Simulation summary

Task: estimate the PBEsol+DMFT result for VWMnGe [F-43m, cubic] (remark: not the ground state).
Answer: largest paramagnetic-state d-shell local moment at long times 1.196 μ_B, largest equal-time local magnetic moment of any d shell 2.335 μ_B and quasiparticle mass renormalization 1.921

Q: What does SG4 give for MgCdHgS3 [C222_1, orthorhombic]?
A: The bulk modulus B0 is 59 GPa.

Q: What does AM05 give for RbCr5S8 [C2/m, monoclinic] ((001) biaxial strain, ε = +1%)?
A: The magnetization M is 1.07 μ_B/atom.

Q: What does HSE06 hybrid DFT give for HfZr2Pt4As4 [I-42m, tetragonal]?
A: The crystallographic density Dx is 10.63 g/cm³, the nearest-neighbor distance averaged over all atoms is 2.614 Å, the lattice parameter along the a axis is 6.121 Å, the cell parameter along the c axis is 12.02 Å and the As-site bond distance averaged over the first neighbor shell is 2.768 Å.